We ran PBEsol on r2SCAN geometries on dissolved In in Nb4N3 in I4/mmm (chemical-potential range limited by precipitation of the pure elements or by vacancies forming spontaneously, without other compounds as competing phases) (remark: not checked against measurements) and found that its equilibrium activation energy of diffusion as an interstitial, from its most stable site (Nb-rich) is 6.68 eV and its equilibrium activation energy of diffusion as an interstitial, from its most stable site (N-rich) is 8.72 eV.
When dissolved Mg in TaN (tantalum mononitride) in P-6m2 (chemical-potential range limited by precipitation of the pure elements or by vacancies forming spontaneously, without other compounds as competing phases) is calculated with optB86b-vdW on r2SCAN geometries (remark: not checked against measurements), the equilibrium activation energy of diffusion as an interstitial, from its most stable site (Ta-rich) is 10.44 eV and the equilibrium activation energy of diffusion as an interstitial, from its most stable site (N-rich) is 13.11 eV.
We ran RPBE on r2SCAN geometries on dissolved Os in WC (tungsten carbide) in P-6m2 (chemical-potential range limited by precipitation of the pure elements or by vacancies forming spontaneously, without other compounds as competing phases) (remark: not checked against measurements) and found that its equilibrium activation energy of diffusion as an interstitial, from its most stable site (W-rich) is 11.36 eV and its equilibrium activation energy of diffusion as an interstitial, from its most stable site (C-rich) is 11.76 eV.
When dissolved Ge in Ni2Si (dinickel silicide) in Pnma (chemical-potential range limited by precipitation of the pure elements or by vacancies forming spontaneously, without other compounds as competing phases) is calculated with DFT (r2SCAN) (remark: not checked against measurements), the equilibrium activation energy of diffusion as an interstitial, from its most stable site (Ni-rich) is 6.15 eV and the equilibrium activation energy of diffusion as an interstitial, from its most stable site (Si-rich) is 4.56 eV.